{"compound": "the gas-phase reaction Al(CH3)3 + Si(OH)2(OSiH3)2 → Al(OSi(OH)(OSiH3)2)(CH3)2 + CH4", "system": "second reactant: a molecular model of a geminal silanol; surface modeled: silica", "method": "ωB97X-D3(BJ)", "Al–C bond distance (reacting bond, first reactant) [angstrom]": 1.96, "Mayer bond order in reactant 1 of the Al–C bond involved in the reaction": 1.05, "q_Hirshfeld(Al) in the first reactant [e]": 0.59, "d(H–O) of the reacting bond in the second reactant [angstrom]": 0.96, "H–O Mayer bond order in the second reactant (reacting bond)": 0.93}
{"compound": "bare Ru(0001)", "system": "RuO4 adsorbed on a full inhibitor layer of hexafluoroacetylacetone (enol) (bound by Hhfac → C5HO2F6* + ½ H2; 2.5 per nm²), 1.57 nm² cell", "method": "rev-vdW-DF2//r²SCAN+rVV10", "remark": "not checked against measurements; it binds more strongly between the inhibitors", "molecular ΔE_ads (negative for binding) [eV]": -0.23}
{"compound": "a free-standing (101) film of 6 cation layers cut from polar orthorhombic (Pca21) ZrO2", "system": "polar axis c, with 3 H2O taken up on each face and 1 × (H⁺ taken off on the positive face and H⁺ added on the negative face) per 37 Å² cell", "method": "PBEsol on r²SCAN+rVV10 geometries", "remark": "not checked against measurements; sensitive to the arrangement of H", "vacuum level difference between the polar faces (positive minus negative) [eV]": 1.15}
{"compound": "the gas-phase dissociative electron attachment e⁻ + SiH2Et2 → SiHEt2⁻ + H", "method": "r²SCAN-D4//ωB97X-D3(BJ)", "remark": "not checked against measurements", "thermodynamic energy threshold E_thr at 0 K [eV]": 2.88}
{"compound": "wurtzite AlN doped with 33.3% Lu on the cation sites", "system": "(0001) film at +1% biaxial strain, one quasi-random Al32Lu16N48 cell", "method": "r²SCAN+rVV10", "remark": "this method missed its lab check", "εxx^∞ (x ⊥ c)": 5.03, "high-frequency dielectric constant parallel to the c axis": 5.21}
{"compound": "the aqueous reaction Si(CH3)3(OSiH3) + HF → SiF(CH3)3 + SiH3(OH)", "system": "undissociated molecules at 1 mol/L in pure water, no explicit solvent", "method": "r²SCAN-D4/SMD//B3LYP-D4", "remark": "checked against only a few measurements; the continuum hydrates HF too weakly", "Gibbs free energy of reaction at 25 °C [kJ/mol]": -38.8}
{"compound": "InGaZnO4 (amorphous, quench rate = 3 K/ps)", "system": "O atom (bonded to 2 In and 2 Zn at 1.93 to 2.34 Å), defect-free, quenched sample 1", "method": "r2SCAN", "remark": "such values missed their lab check; a learned potential made the glass", "electric quadrupole coupling constant C_Q of the O-17 nucleus [MHz]": 2.21, "quadrupolar asymmetry parameter ηQ": 0.69}
{"compound": "V_Si near the fully strained Si0.75Ge0.25/Si(001) heterointerface", "system": "2.1 Å into the Si0.75Ge0.25 from interface 1, at a site bonded to 4 Si", "method": "r2SCAN", "remark": "one site in one model; one charge is only metastable; a nearby site is lower; a lower state of another sort isn't counted; the same calculation in HSE06 missed its lab check", "+2/+1 trap level above the Si0.75Ge0.25 valence band edge [eV]": -0.28, "+1/0 trap level above the Si0.75Ge0.25 valence band edge [eV]": -0.25}